Computed values

With HSE06 ΔSCF on r²SCAN+rVV10 geometries, we obtain for an F atom (bonded to Zr of the surface) of reacted hexafluorobutadiene (split into C4F4 (on O and Zr) and 2 × F (on Zr)) on ZrO2(-111) (monoclinic, clean surface) (adsorbed at a surface density of 0.75 × 10¹⁴ per cm²) (remark: its lab check passed, but had no case like this; other products may be lower) an EB(F 1s) (adsorbate-free surface E_vac = 0, calibrated to one experimental line) of 688.72 eV.

Calculations on Mn replacing Ru at the coherent twin interface with (111) twin plane in Ru (elemental ruthenium) (Fm-3m, no. 225) with r²SCAN yield a m_Mn at the fault-plane nearest site of 3.18 μB and a local magnetic moment on Mn in the bulk-like region away from the fault of 3.30 μB.

With DFT-LDA, we obtain for a parallel bilayer of MgCl2 on H-MoTe2 in AbA CaB stacking (sites lettered from the bottom, anions in capitals, strained to a common lattice) (remark: not checked against measurements) a ΔE relative to AbA BcA stacking of 10.56 meV per unit cell, a vdW gap d_vdW (atomic plane to atomic plane) of 3.381 Å, an out-of-plane potential difference (top minus bottom, in vacuum) of 179.4 mV, an in-plane rigid-layer mode frequency of 13.3 1/cm and a rigid-layer LBM frequency of 31.3 1/cm.

Calculations on an isolated pair of neutral Ba and Hg atoms (lowest electronic state found, head-on collision, by centre-of-mass energy) with scalar-relativistic r²SCAN (remark: not checked against measurements) yield a classical turning point at 1 eV of 2.594 Å, a classical turning point at 3 eV of 2.294 Å, a classical turning point at 10 eV of 1.930 Å, a classical turning point at 30 eV of 1.619 Å, a classical turning point at 100 eV of 1.303 Å and a classical turning point at 300 eV of 1.045 Å.

Calculations on the aqueous conversion of [Cu(N2H4)(H2O)2]⁺ (T-shaped, singlet, ligand bound by 1 amine N) to [Cu(N2H4)(H2O)]⁺ (linear, singlet, ligand bound by 1 amine N) (balanced by liquid water; ligand, in any protonation state: hydrazine) with PBE0-D3(BJ)/SMD//B3LYP-D4 with no outer waters (remark: not checked against measurements) yield a standard ΔG at 25 °C of -5.3 kJ mol⁻¹.

With r²SCAN, we obtain for nitrogen incorporated in place of oxygen in a low-density amorphous InGaZnO4 network (mass density 5.53 g/cm³) (charge 0, with N bonded to Ga at 1.92 Å, Ga at 1.93 Å, Zn at 2.01 Å, In at 2.60 Å) (remark: a learned potential made the glass) a Bader charge q_Bader of that N of -1.20 e.

Calculations on O-site F in amorphous Ga-Zn mixed oxide ([Ga]:[Zn] = 5:1) (O site originally coordinated by three Ga at 1.83, 1.86 and 1.93 Å, Fermi level at the CBM, relative to ½F2 and ½O2) with HSE (remark: a learned potential made the glass; not checked against measurements; one site in one model) yield an energy of formation for charge state +1 of 0.66 eV.

With r²SCAN+rVV10, we obtain for atomic Br adsorbed on Ir(111), with a quarter layer of O in fcc hollows (2×2) (coverage 0.98 per nm²) a Q_Bader(adsorbate), net of -0.27 e, an adsorbate-induced work function change of 0.20 eV and an absolute Hirshfeld spin moment of the adsorbate of 0.00 μB.

With ωB97M-V//ωB97X-D3(BJ), we obtain for the gas-phase dissociation Al(acac)⁺ → Al + acac⁺ (rearranged) (acac: acetylacetonato) (remark: not checked against measurements) an energy change on dissociation at 0 K of 6.60 eV.

With unimolecular rate theory on ωB97M-V//PBE0-D3(BJ), we obtain for gaseous SiBr3CH3 (N2 bath gas at 100 Pa, reactant at 10 Pa) (remark: this method missed its lab check on main-group rates) a log10(total rate constant/s⁻¹) for single-step unimolecular thermal decomposition at 100 °C of -32.6, a log10(total rate constant/s⁻¹) for single-step unimolecular thermal decomposition at 200 °C of -22.7, a log10(total rate constant/s⁻¹) for single-step unimolecular thermal decomposition at 300 °C of -16.0, a log10(total rate constant/s⁻¹) for single-step unimolecular thermal decomposition at 400 °C of -11.0 and a T_dec (total one-step unimolecular decomposition rate = 0.01 s⁻¹) of 725 °C.

With PBE0-D3(BJ)//ωB97X-D3(BJ), we obtain for the gas-phase dissociative electron attachment e⁻ + PCl2(OSiMe3) → PCl(OSiMe3) + Cl⁻ (remark: not checked against measurements) a thermodynamic threshold energy at 0 K of -0.03 eV.

Calculations on the point defect C(Al) in Al7BN8 (Cm, no. 8) (ordered alloy, Wyckoff position 4b, coordinated by 4 N at an average distance of 1.90 Å) with G₀W₀@r²SCAN + r²SCAN relaxation energies (remark: the host's gap may be too narrow; not converged with the cell's size; not checked against measurements) yield a (+/-) thermodynamic transition level above the valence band edge of 3.74 eV.

Calculations on a free-standing (100) slab of polar orthorhombic (Pca21) Hf0.5Zr0.5O2 with 6 cation layers (P ∥ c, alternating Hf/Zr planes, 1 O_ads (peroxo) per face per 26 Å²) with r²SCAN+rVV10 (remark: not checked against measurements) yield an average M–O_2c bond length on the positive polar face of 2.01 Å, an average Bader charge of O_2c on the P+ surface of -1.24 e, an average M–O_3c bond length on the positive polar face of 2.10 Å, an average Bader charge of O_3c on the P+ surface of -1.31 e, an average M–O_4c bond length on the positive polar face of 2.23 Å and an average Bader charge of O_4c on the P+ surface of -1.34 e.

With rev-vdW-DF2, we obtain for monoclinic Pt3Si a V/N of 15 Å^3/atom.

Calculations on Ruddlesden-Popper-type Sr2SnO4 (relaxed to zero stress) with r²SCAN+rVV10 (remark: not checked against measurements) yield an energy relative to 1 perovskite SrSnO3 + 1 rock-salt SrO of -103.6 meV per formula unit.

Calculations on Pca2₁ Hf0.5Zr0.5O2 ((011) film, in-plane biaxial strain -2%, a single quasi-random Hf16Zr16O64 configuration) with GGA-PBEsol (remark: not checked against measurements) yield a unit-cell dimension a of 5.137 Å, a b lattice parameter of 5.042 Å and a lattice constant c of 5.049 Å.